DFT results

Formula & Functional & Remark & ΔG$_{rxn}$ (200 °C, each gas at 1 bar) [eV] & ΔG$_{rxn}$ (300 °C, each gas at 1 bar) [eV] & ΔG$_{rxn}$ (400 °C, each gas at 1 bar) [eV] \\
\hline
the reaction Ni(PF3)4(g) + 1/2 Si2Cl6(g) + 3/2 H2(g) → NiSi(s) + 4 PF3(g) + 3 HCl(g) & r2SCAN+rVV10//rev-vdW-DF2 & this method missed its lab check, putting depositions too far uphill & 0.67 & 0.04 & -0.57 \\